Compound; System; Functional; Remark; Energy of Zr in the substitutional position above its ground-state configuration there [eV]; E(Zr_Cu + V_Cu pair) − E(most stable Zr state there) [eV]; Energy of the Zr interstitial/interstitialcy relative to the lowest-energy Zr configuration there [eV]
Zr diffusion along the coincidence interface of Cu(001) with TiN(001); matched at 13:9 surface cells, rotated by 33.7°, TiN strained by 1.5% and 1.5%; r²SCAN; "this method missed its lab check; an idealized interface"; 0.00; 0.01; 0.17